| compound | space group | functional | calculated least direct gap [eV] | calculated band gap with spin-orbit coupling [eV] |
|---|---|---|---|---|
| (NH4)3RbGe4Br12 | P1 | DFT-HSE06 | 2.21 | 2.17 |